DFT (r2SCAN) run on YAu3Al7 (R-3c) finished: bulk modulus = 113 GPa
r²SCAN+rVV10 run on tetragonal Ba5SiAt4 (I4/m, No. 87) finished: reflectance (450 nm) = 17 %, reflectance (550 nm) = 20 %, reflectance (633 nm) = 24 %, reflectance (650 nm) = 26 %
DFT (r2SCAN) run on monoclinic PtZn8Ga2 (C2/m, No. 12) finished: states at the Fermi level per eV per atom of its element (Pt 5d) = 0.15, states at the Fermi level per eV per atom of its element (Zn 3d) = 0.007, states at the Fermi level per eV per atom of its element (Ga 4s) = 0.060, states at the Fermi level per eV per atom of its element (Ga 4p) = 0.35
DFT (r2SCAN) run on Remeika phase Pr3Co4Sn13 finished: states at the Fermi level per eV per atom of its element (Pr 5d) = 0.40, states at the Fermi level per eV per atom of its element (Co 3d) = 0.48, states at the Fermi level per eV per atom of its element (Sn 5s) = 0.042, states at the Fermi level per eV per atom of its element (Sn 5p) = 0.24
DFT (r2SCAN) run on tetragonal La6Co13Sn (I4/mcm, No. 140) finished: field gradient Vzz (Sn) = -1.02 ×10²¹ V/m², field gradient's asymmetry (Sn) = 0.00
DFT (r2SCAN) run on tetragonal WNi9Sb2 (P4/mmm, No. 123), Mössbauer signal from 121Sb nuclei finished: isomer shift against InSb (Sb) = 3.24 mm/s, quadrupole coupling (Sb) = -1.46 mm/s, field gradient Vzz (Sb) = 3.32 ×10²¹ V/m², field gradient's asymmetry (Sb) = 0.00
r²SCAN+rVV10 run on LaGaTe2 (R-3m) finished: formation energy = -1.13 eV/atom
DFT (r2SCAN) run on tetragonal Ca2PdPt4Sb3 (P-4m2, No. 115) finished: colour CIELAB (L*) = 74, colour CIELAB (a*) = 3, colour CIELAB (b*) = 10, colour CIELAB (C*) = 10
r²SCAN+U run on monoclinic Li4Y3VO8 (C2, No. 5) finished: electron mass (at 2° from the normal to the bc plane) = 20 m_e, electron mass (along b) = 50 m_e
r²SCAN+rVV10 run on monoclinic K2ReI2Br4 (C2/m, No. 12) finished: electrons per atom (filled shells, K 3p) = 6.0, band centre from the valence band top (filled shells, K 3p) = -12.89 eV, electrons per atom (filled shells, Re 5d) = 5.3, band centre from the valence band top (filled shells, Re 5d) = -2.67 eV, electrons per atom (filled shells, I 5p) = 5.4, band centre from the valence band top (filled shells, I 5p) = -1.53 eV
DFT (r2SCAN) run on Ta3WB4 (Amm2) finished: interband ε2 (0.5 eV) = 51, interband ε2 (0.75 eV) = 33, interband ε2 (1 eV) = 29, interband ε2 (1.25 eV) = 27, interband ε2 (1.5 eV) = 27, interband ε2 (2 eV) = 21
r²SCAN+U run on triclinic V2O3F2 (P-1, No. 2) finished: mean Bader charge (V) = 2.25 e, mean Bader charge (O) = -1.02 e, mean Bader charge (F) = -0.71 e
DFT (r2SCAN) run on monoclinic Hf8CoAu2 (C2/m, No. 12) finished: largest spin moment within a sphere = 1.64 μB
r²SCAN+U shifted to the HSE06 gap run on monoclinic FeSeO4·H2O (C2/c, No. 15) finished: refractive index at 589 nm (at 56° from c) = 1.74, refractive index at 589 nm (along b) = 1.78, refractive index at 589 nm (at 29° from a) = 1.85
DFT (r2SCAN) run on rhombohedral Sr3HoRhO6 (R-3c, No. 167) finished: field gradient Vzz (O) = 8.00 ×10²¹ V/m², field gradient's asymmetry (O) = 0.16, quadrupole coupling size (O) = 4.95 MHz, highest NQR line (O) = 1.48 MHz
DFT (r2SCAN) run on La3Ir2Zn (Pnma) finished: formation energy = -0.66 eV/atom
DFT (r2SCAN) run on tetragonal Sr5Ag2Ga (I4/mcm, No. 140) finished: volume = 35.4 Å³/atom
DFT (r2SCAN) run on hexagonal Pd2SnSb (P-6m2, No. 187) finished: electrons per atom (filled shells, Sb 5s) = 1.7, band centre from the Fermi level (filled shells, Sb 5s) = -9.63 eV, electrons per atom (filled shells, Sb 5p) = 3.3, band centre from the Fermi level (filled shells, Sb 5p) = -3.52 eV
DFT (r2SCAN) run on cubic K6Hg2O (Fm-3m, No. 225) finished: states at the Fermi level per eV per atom of its element (Hg 5d) = 0.002, states at the Fermi level per eV per atom of its element (O 2p) = 0.18
DFT (r2SCAN) run on orthorhombic Co7Ir3 (Amm2, No. 38) finished: states at the Fermi level = 0.92 per eV per atom
DFT (r2SCAN) run on BaCa2Zn4 (Immm) finished: states at the Fermi level per eV per atom of its element (Ba 5d) = 1.11, states at the Fermi level per eV per atom of its element (Ca 3d) = 0.67, states at the Fermi level per eV per atom of its element (Zn 3d) = 0.005
r²SCAN+rVV10 run on orthorhombic C20H18S2 (Cmc21, No. 36) finished: electron density of states mass = 4.6 m_e, effective density of conduction states at 300 K = 2.5e+20 per cm³, distance to the next conduction band = 0.00 eV, hole mass = 7.6 m_e, hole density of states mass = 6.9 m_e, effective density of valence states at 300 K = 4.5e+20 per cm³
DFT (r2SCAN) run on orthorhombic Co3Si (Pmmn, No. 59) finished: net magnetic moment = 1.00 μB/atom
r²SCAN+rVV10 run on monoclinic InBrCl4 (C2/c, No. 15) finished: electron mass (at 5° from the normal to the bc plane) = 3.6 m_e, electron mass (at 5° from c) = 7.8 m_e, electron mass (along b) = 18 m_e
r²SCAN+U run on TlV4O8 (Cm) finished: Curie temperature = 130 K, mean field temperature = 221 K, Curie Weiss temperature = 196 K, magnon bandwidth = 172 meV, spin wave stiffness = 113 meV Å², exchange stiffness = 1.5 pJ/m
hybrid DFT (HSE06) run on monoclinic BaCoTaO5 (C2/c, No. 15) finished: calculated least direct gap = 2.81 eV, calculated band gap with spin-orbit coupling = 2.71 eV
r²SCAN+U run on CuV2(P2O7)2 (P21/c) finished: formation energy = -2.38 eV/atom
DFT (r2SCAN) run on hexagonal Cd5(AsO4)3Cl (P63/m, No. 176) finished: formation energy = -1.45 eV/atom
DFT (r2SCAN) run on Mg9In2Bi (P4/mmm) finished: width of hyperbolic range = 0.00 eV, mean interband ε2 from 800 to 2500 nm = 39
DFT (r2SCAN) run on rhombohedral Cd3PuO6 (R-3, No. 148) finished: energy above hull = 23 meV/atom, cohesive energy = 4.16 eV/atom, density = 7.76 g/cm³, formation energy with spin-orbit coupling = -1.858 eV/atom
DFT (r2SCAN) run on orthorhombic ScNi5Al7 (Imm2, No. 44) finished: resistivity times mean free path along worst axis = 33.5 ×10⁻¹⁶ Ω m²
r²SCAN+U+rVV10 shifted to the HSE06 gap run on trigonal AgCrSnCl6 (P312, No. 149) finished: calculated onset above band gap = 0.28 eV, onset of direct absorption at 10 per μm = 2.69 eV, direct absorption at 589 nm = 0.00 per μm, efficiency of an ideal solar cell 0.5 μm thick by direct absorption = 13.2 %